DFT results

| Crystal | Case | Method | Remark | Result |
|---|---|---|---|---|
| amorphous SiO2 with 4.1 Si-CH3 per nm² | Cl atom (in Cl3Hf; bonded to Hf; one of 3 alike) of reacted HfCl4 (split into Cl3Hf (on O) and Cl (on Si)), coverage 0.69 per nm² | r²SCAN+rVV10 | one small patch, and a learned potential made the glass; other products may be lower | Cl–Hf bond length 2.33 Å; height relative to the topmost heavy atom of the surface before adsorption 2.1 Å |
| wurtzite Al0.67Sc0.33N with O on 6.25% of the anion sites and compensating vacancies on 2.08% of the cation sites | stress-free, one quasi-random Al31Sc16N45O3 cell | r²SCAN+rVV10 | - | average Bader charge of Al 2.50 e; average Bader charge of Sc 1.89 e; average Bader charge of N -2.29 e; average Bader charge of O -1.58 e |
| gas-phase reaction Pt(acnac)2 → Pt(acnac) + acnac | acnac: 4-methylamino-3-penten-2-onato | r²SCAN-D4//PBE0-D3(BJ) | not checked against measurements | bond dissociation enthalpy (BDE) at 298 K 466.6 kJ mol⁻¹ |
| gas-phase ion-pair formation e⁻ + Si(nBu)F3 → Si(nBu)F2⁺ + F⁻ + e⁻ | - | r²SCAN-D4//ωB97X-D3(BJ) | not checked against measurements | thermodynamic energy threshold E_thr at 0 K 10.61 eV |